At the r2SCAN level, a Zn atom (bonded to 4 O; 3.88 Å from the defect) at an O vacancy (charge +2; the missing O was bonded to 2 In and 1 Ga; nearest metals Ga at 1.9 Å, In at 2.4 Å, In at 2.6 Å, Ga at 3.5 Å and Ga at 3.5 Å) in amorphous InGaZnO4 (cooled at 270 K/ps) (remark: not checked against measurements; a learned potential made the glass; without the cell's charged background, about 0.2 eV higher per unit of positive charge; with the core hole its sign may differ) shows an initial-state Zn 1s binding-energy shift (relative to its element's mean in the defect-free film) of 0.09 eV and an initial-state Zn 1s binding-energy shift (relative to the same atom without the defect) of 0.37 eV.